According to r2SCAN, Cu16Fe8IrSi7Se32 (C2) has a mean atomic volume of 21.0 Å3/atom.